Calculated properties

## Nb2SSe2Te (P3m1, #156), (0001)-plane biaxial strain: +1%
optB88-vdW results
V/N: 23.9 A^3/atom

## B20 cobalt monosilicide, (111)-plane biaxial strain: +0.8%
PET-OMat-S+D3(BJ) (machine-learned potential) results
V/N: 10.6 A^3/atom